First-principles data

VHfCN (R3m, no. 160) / MACE-MPA-0 (machine-learned potential) / lowest optical phonon frequency at Γ (imaginary shown as negative): 105.5 cm⁻¹
MoO₃, 2D sheet, +3% in-plane biaxial strain / PBE0@PBE / E_vac − E_CBM: 5.76 eV
MnFeCo₆ (P4/mmm, no. 123), +0.8% equibiaxial strain in (110) / PBEsol (remark: doubtful) / mean density of states in a window of roughly ±0.2 eV centred on E_F: 1.230 states/eV per atom / spin polarisation of the electronic states near the Fermi level: -51.19 % / largest atomic spin magnetic moment: 2.559 μB / elastic strain energy: 1.852 meV/atom / average in-plane normal stress (+ tensile, − compressive): 3.575 GPa
ordered InSe₀.₅S₀.₅ (P6₃mc, no. 186) / HSE06@PBE / computed band gap E_g: 1.22 eV
LuAl₃C₃ (P6₃/mmc, no. 194) / PBEsol / ΔE_f: -0.38 eV per atom
HfNbAl₆ (C2/m, no. 12) / PET-OMat-S (machine-learned potential) / ΔE_f: -0.40 eV per atom
SnHf2MoS8 (P3m1) / PBE+D3(BJ) / mean density of states in a window of roughly ±0.4 eV centred on E_F: 0.224 states/eV per atom
Mg₃PAs (Pmm2, no. 25), under biaxial strain of +3% in the (001) plane, other dimensions fixed / PBEsol (remark: doubtful) / low-frequency dielectric constant: 14.9